Simulation summary

With DFT-r2SCAN, we obtain for orthorhombic Au$_{10}$AgSr (Pmmm, orthorhombic) an electric field gradient (EFG) V$_{zz}$ at strontium nuclei of 4.82 ×10²¹ V/m², a Sr quadrupolar asymmetry parameter η$_Q$ of 0.42, a modulus of the strontium nuclear quadrupole coupling e²Qq/h of 35.5 MHz, a highest nuclear quadrupole resonance frequency of strontium of 5.83 MHz, an electric field gradient (EFG) V$_{zz}$ at silver nuclei of 4.57 ×10²¹ V/m² and an Ag quadrupolar asymmetry parameter η$_Q$ of 0.40.
Calculations on rhombohedral CeTl$_3$Sb$_3$Se$_8$ (R-3m, rhombohedral) with r²SCAN+rVV10 yield an electric field gradient (EFG) V$_{zz}$ at thallium nuclei of -7.24 ×10²¹ V/m², a Tl quadrupolar asymmetry parameter η$_Q$ of 0.19, an electric field gradient (EFG) V$_{zz}$ at antimony nuclei of 2.53 ×10²¹ V/m², a Sb quadrupolar asymmetry parameter η$_Q$ of 0.31, a modulus of the antimony nuclear quadrupole coupling e²Qq/h of 33.2 MHz and a highest nuclear quadrupole resonance frequency of antimony of 9.79 MHz.
With DFT-r2SCAN, we obtain for monoclinic WNbTiBi$_5$O$_{15}$ (C2, monoclinic) an electric field gradient (EFG) V$_{zz}$ at titanium nuclei of 3.14 ×10²¹ V/m², a Ti quadrupolar asymmetry parameter η$_Q$ of 0.68, a modulus of the titanium nuclear quadrupole coupling e²Qq/h of 18.7 MHz, a highest nuclear quadrupole resonance frequency of titanium of 3.82 MHz, an electric field gradient (EFG) V$_{zz}$ at niobium nuclei of 5.06 ×10²¹ V/m² and a Nb quadrupolar asymmetry parameter η$_Q$ of 0.33.
With DFT-r2SCAN, we obtain for Cu2TiSn (P63/mmc) an electric field gradient (EFG) V$_{zz}$ at copper nuclei of -1.80 ×10²¹ V/m², a Cu quadrupolar asymmetry parameter η$_Q$ of 0.00, a modulus of the copper nuclear quadrupole coupling e²Qq/h of 9.55 MHz, a highest nuclear quadrupole resonance frequency of copper of 4.78 MHz, an electric field gradient (EFG) V$_{zz}$ at titanium nuclei of 0.11 ×10²¹ V/m² and a Ti quadrupolar asymmetry parameter η$_Q$ of 0.00.
With DFT-r2SCAN, we obtain for Zr2MnGa (P4/mmm) an electric field gradient (EFG) V$_{zz}$ at zirconium nuclei of 1.28 ×10²¹ V/m², a Zr quadrupolar asymmetry parameter η$_Q$ of 0.00, a modulus of the zirconium nuclear quadrupole coupling e²Qq/h of 5.45 MHz, a highest nuclear quadrupole resonance frequency of zirconium of 1.64 MHz, an electric field gradient (EFG) V$_{zz}$ at manganese nuclei of -1.30 ×10²¹ V/m² and a Mn quadrupolar asymmetry parameter η$_Q$ of 0.00.
With r²SCAN+U+rVV10, we obtain for tetragonal TlAgFeBr4 (I-4, #82) an electric field gradient (EFG) V$_{zz}$ at bromine nuclei of 12.5 ×10²¹ V/m², a Br quadrupolar asymmetry parameter η$_Q$ of 0.80, a modulus of the bromine nuclear quadrupole coupling e²Qq/h of 93.1 MHz and a highest nuclear quadrupole resonance frequency of bromine of 51.2 MHz.
With r²SCAN+rVV10, we obtain for KTl2UCl8 (P2/m) an electric field gradient (EFG) V$_{zz}$ at potassium nuclei of -2.29 ×10²¹ V/m², a K quadrupolar asymmetry parameter η$_Q$ of 0.21, a modulus of the potassium nuclear quadrupole coupling e²Qq/h of 3.33 MHz, a highest nuclear quadrupole resonance frequency of potassium of 1.68 MHz, an electric field gradient (EFG) V$_{zz}$ at thallium nuclei of 22.2 ×10²¹ V/m² and a Tl quadrupolar asymmetry parameter η$_Q$ of 0.50.
With r²SCAN+rVV10, we obtain for monoclinic HgAgTlBr$_4$ (P2$_1$/m, monoclinic) an electric field gradient (EFG) V$_{zz}$ at thallium nuclei of -6.85 ×10²¹ V/m², a Tl quadrupolar asymmetry parameter η$_Q$ of 0.65, an electric field gradient (EFG) V$_{zz}$ at silver nuclei of -7.24 ×10²¹ V/m² and an Ag quadrupolar asymmetry parameter η$_Q$ of 0.36.
Calculations on FrYbI3 (Cmcm) with r²SCAN+rVV10 yield an electric field gradient (EFG) V$_{zz}$ at francium nuclei of 13.1 ×10²¹ V/m², a Fr quadrupolar asymmetry parameter η$_Q$ of 0.17, an electric field gradient (EFG) V$_{zz}$ at ytterbium nuclei of 2.26 ×10²¹ V/m² and an Yb quadrupolar asymmetry parameter η$_Q$ of 0.70.
Calculations on hexagonal IrRuLaBa$_3$O$_9$ (P6$_3$mc, hexagonal) with DFT-r2SCAN yield an electric field gradient (EFG) V$_{zz}$ at lanthanum nuclei of -6.15 ×10²¹ V/m², a La quadrupolar asymmetry parameter η$_Q$ of 0.03, a modulus of the lanthanum nuclear quadrupole coupling e²Qq/h of 30.6 MHz, a highest nuclear quadrupole resonance frequency of lanthanum of 6.56 MHz, an electric field gradient (EFG) V$_{zz}$ at ruthenium nuclei of 1.25 ×10²¹ V/m² and a Ru quadrupolar asymmetry parameter η$_Q$ of 0.05.
With DFT-r2SCAN, we obtain for trigonal ordered Ba$_{0.5}$Sr$_{0.5}$NiP (P-3m1, trigonal) an electric field gradient (EFG) V$_{zz}$ at barium nuclei of -18.5 ×10²¹ V/m², a Ba quadrupolar asymmetry parameter η$_Q$ of 0.00, a modulus of the barium nuclear quadrupole coupling e²Qq/h of 106 MHz, a highest nuclear quadrupole resonance frequency of barium of 52.9 MHz, an electric field gradient (EFG) V$_{zz}$ at strontium nuclei of -5.11 ×10²¹ V/m² and a Sr quadrupolar asymmetry parameter η$_Q$ of 0.00.
With r²SCAN+rVV10, we obtain for orthorhombic CuLaBaTe$_3$ (Pnma, orthorhombic) an electric field gradient (EFG) V$_{zz}$ at barium nuclei of -2.74 ×10²¹ V/m², a Ba quadrupolar asymmetry parameter η$_Q$ of 0.45, a modulus of the barium nuclear quadrupole coupling e²Qq/h of 15.6 MHz, a highest nuclear quadrupole resonance frequency of barium of 8.08 MHz, an electric field gradient (EFG) V$_{zz}$ at lanthanum nuclei of 1.40 ×10²¹ V/m² and a La quadrupolar asymmetry parameter η$_Q$ of 0.63.
With r²SCAN+rVV10, we obtain for Y6SbTe5 (C2/m) an electric field gradient (EFG) V$_{zz}$ at antimony nuclei of 0.55 ×10²¹ V/m², a Sb quadrupolar asymmetry parameter η$_Q$ of 0.63, a modulus of the antimony nuclear quadrupole coupling e²Qq/h of 7.26 MHz and a highest nuclear quadrupole resonance frequency of antimony of 2.04 MHz.
Calculations on La2CdRhO6 (P21/c) with DFT-r2SCAN yield an electric field gradient (EFG) V$_{zz}$ at rhodium nuclei of -17.4 ×10²¹ V/m² and a Rh quadrupolar asymmetry parameter η$_Q$ of 0.14.
Calculations on hexagonal Cu$_6$SrSi$_4$ (P-6m2, hexagonal) with DFT-r2SCAN yield an electric field gradient (EFG) V$_{zz}$ at strontium nuclei of -2.42 ×10²¹ V/m², a Sr quadrupolar asymmetry parameter η$_Q$ of 0.00, a modulus of the strontium nuclear quadrupole coupling e²Qq/h of 17.8 MHz and a highest nuclear quadrupole resonance frequency of strontium of 2.97 MHz.
Calculations on triclinic SnGa$_4$Mg$_2$ (P-1, triclinic) with DFT-r2SCAN yield an electric field gradient (EFG) V$_{zz}$ at tin nuclei of -8.00 ×10²¹ V/m² and a Sn quadrupolar asymmetry parameter η$_Q$ of 0.85.
Calculations on Hf2ZrNi4As4 (Pm) with DFT-r2SCAN yield an electric field gradient (EFG) V$_{zz}$ at zirconium nuclei of 6.10 ×10²¹ V/m², a Zr quadrupolar asymmetry parameter η$_Q$ of 0.98, a modulus of the zirconium nuclear quadrupole coupling e²Qq/h of 25.9 MHz and a highest nuclear quadrupole resonance frequency of zirconium of 6.88 MHz.
Calculations on monoclinic Mo$_4$Nb$_2$Ge$_3$C$_3$ (C2/c, monoclinic) with DFT-r2SCAN yield an electric field gradient (EFG) V$_{zz}$ at niobium nuclei of -0.52 ×10²¹ V/m², a Nb quadrupolar asymmetry parameter η$_Q$ of 0.45, a modulus of the niobium nuclear quadrupole coupling e²Qq/h of 4.02 MHz and a highest nuclear quadrupole resonance frequency of niobium of 0.658 MHz.
With DFT-r2SCAN, we obtain for monoclinic MgBiO$_3$ (P2$_1$/c, monoclinic) an electric field gradient (EFG) V$_{zz}$ at magnesium nuclei of -1.78 ×10²¹ V/m², a Mg quadrupolar asymmetry parameter η$_Q$ of 0.77, a modulus of the magnesium nuclear quadrupole coupling e²Qq/h of 8.58 MHz and a highest nuclear quadrupole resonance frequency of magnesium of 2.36 MHz.
Calculations on hexagonal Al$_3$RhNb$_2$ (P6$_3$/mmc, hexagonal) with DFT-r2SCAN yield an electric field gradient (EFG) V$_{zz}$ at niobium nuclei of -0.41 ×10²¹ V/m², a Nb quadrupolar asymmetry parameter η$_Q$ of 0.00, a modulus of the niobium nuclear quadrupole coupling e²Qq/h of 3.18 MHz, a highest nuclear quadrupole resonance frequency of niobium of 0.529 MHz, an electric field gradient (EFG) V$_{zz}$ at rhodium nuclei of 3.33 ×10²¹ V/m² and a Rh quadrupolar asymmetry parameter η$_Q$ of 0.00.
Calculations on rhombohedral Rh$_4$Zr$_3$ (R-3, rhombohedral) with DFT-r2SCAN yield an electric field gradient (EFG) V$_{zz}$ at zirconium nuclei of -3.85 ×10²¹ V/m², a Zr quadrupolar asymmetry parameter η$_Q$ of 0.58, a modulus of the zirconium nuclear quadrupole coupling e²Qq/h of 16.4 MHz and a highest nuclear quadrupole resonance frequency of zirconium of 4.65 MHz.
With DFT-r2SCAN, we obtain for hexagonal ordered Hf$_2$Sn$_{0.5}$Ge$_{0.5}$N (P-6m2, hexagonal) an electric field gradient (EFG) V$_{zz}$ at tin nuclei of -23.1 ×10²¹ V/m², a Sn quadrupolar asymmetry parameter η$_Q$ of 0.00, an electric field gradient (EFG) V$_{zz}$ at germanium nuclei of -15.3 ×10²¹ V/m², a Ge quadrupolar asymmetry parameter η$_Q$ of 0.00, a modulus of the germanium nuclear quadrupole coupling e²Qq/h of 72.5 MHz and a highest nuclear quadrupole resonance frequency of germanium of 12.1 MHz.
With DFT-r2SCAN, we obtain for hexagonal cuprous phosphide an electric field gradient (EFG) V$_{zz}$ at phosphorus nuclei of 1.08 ×10²¹ V/m² and a P quadrupolar asymmetry parameter η$_Q$ of 0.81.
With DFT-r2SCAN, we obtain for tetragonal Rh$_2$SrGeP (I4mm, tetragonal) an electric field gradient (EFG) V$_{zz}$ at strontium nuclei of -3.17 ×10²¹ V/m², a Sr quadrupolar asymmetry parameter η$_Q$ of 0.00, a modulus of the strontium nuclear quadrupole coupling e²Qq/h of 23.4 MHz, a highest nuclear quadrupole resonance frequency of strontium of 3.90 MHz, an electric field gradient (EFG) V$_{zz}$ at rhodium nuclei of -0.90 ×10²¹ V/m² and a Rh quadrupolar asymmetry parameter η$_Q$ of 0.71.